compound & theory & remark & reaction energy with each species adsorbed separately [eV] \\
\hline
the reaction CH3C(CH3)OH* → CH3C(CH3)O* + H* on Ru(0001) & RPBE//rev-vdW-DF2 & not checked against measurements & -0.44 \\